* wurtzite gallium nitride, K-on-Ga substitution (K_{Ga}), charge 0, spin 1, about Cs symmetry, nucleus: Ga with 4 N at 1.93 to 1.94 Å, 1.94 Å from the atom with the most spin, mean of 2 alike: DD-PBE0 on HSE06 geometries (remark: the isotropic part lacks core polarization) gallium-69 contact hyperfine constant -44.4 MHz, dipolar hyperfine coupling T(⁶⁹Ga) (A∥ = A_iso + 2T) -0.48 MHz
* β-gallium oxide (space group C2/m, monoclinic), Fe–Mg complex (Fe_{Ga}–Mg_{Ga}), charge 0, spin 2, on the Ga site with 6 O at a mean 2.00 Å and the Ga site with 6 O at a mean 2.00 Å, about C1 symmetry, nucleus: Ga with 4 O at 1.82 to 1.88 Å, 3.33 Å from the atom with the most spin: PBEsol on HSE06 geometries (remark: the isotropic part lacks core polarization) gallium-69 contact hyperfine constant 9.79 MHz, dipolar hyperfine coupling T(⁶⁹Ga) (A∥ = A_iso + 2T) 1.39 MHz
* zinc-blende GaAs (space group F-43m), Mg on Ga's site next to a vacancy of As, charge +1, spin 1/2, about C3v symmetry, nucleus: Ga with 3 As at 2.42 to 2.43 Å, with the most spin, mean of 3 alike: PBEsol on HSE06 geometries (remark: this charge is never the stable one; not fully relaxed; the isotropic part lacks core polarization) gallium-69 contact hyperfine constant 51.0 MHz, dipolar hyperfine coupling T(⁶⁹Ga) (A∥ = A_iso + 2T) 29.3 MHz
* zinc-blende gallium phosphide, Ge-on-P substitution (Ge_{P}), charge 0, spin 1/2, about C1 symmetry, nucleus: Ga with 3 P at 2.34 to 2.36 Å and 1 Ge at 2.52 Å, 2.52 Å from the atom with the most spin: HSE06 hybrid DFT (remark: sensitive to the k-mesh; the isotropic part lacks core polarization) gallium-69 contact hyperfine constant 60.2 MHz, dipolar hyperfine coupling T(⁶⁹Ga) (A∥ = A_iso + 2T) 48.7 MHz
* InGaZnO4 (space group P2/m), W on Ga's site, Ga and Zn ordered in rows, charge +1, spin 1, about Cs symmetry, nucleus: Ga with 4 O at 1.88 to 1.90 Å, 3.19 Å from the atom with the most spin: HSE06 hybrid DFT (remark: the isotropic part lacks core polarization) gallium-69 contact hyperfine constant 117 MHz, dipolar hyperfine coupling T(⁶⁹Ga) (A∥ = A_iso + 2T) 2.13 MHz